LDA run on monoclinic Au3 Fe1 (C2/m, no. 12) (remark: doubtful: it includes the strain energy of another functional's geometry) finished: E_f = 0.20 eV atom⁻¹
MACE-MPA-0 (machine-learned potential) run on monoclinic Ag2 Cu3 Pd1 Sn2 (Pm, no. 6) finished: E_f = -0.06 eV atom⁻¹
PBEsol run on tetragonal In1 Nb1 O6 Sr2 (P4/mmm, no. 123) finished: E_f = -2.60 eV atom⁻¹
PBE+U run on monoclinic Al2 Cs2 O7 V2 (Cm, no. 8) finished: E_f = -2.59 eV atom⁻¹
PET-MAD-S 1.6 (machine-learned potential) run on monoclinic As3 Ga2 In4 Sb3 (Cm, no. 8) finished: E_f = -0.28 eV atom⁻¹
r2SCAN+D3(BJ) run on trigonal Hf1 Pt1 S4 (P3m1, no. 156) finished: E_f = -1.19 eV atom⁻¹
PBEsol run on Cu2MnSnTe4 (I-42m) finished: E_f = -0.07 eV atom⁻¹
PBEsol run on tetragonal Ba2 Li1 O4 Sb1 (P4/mmm, no. 123) finished: E_f = -1.92 eV atom⁻¹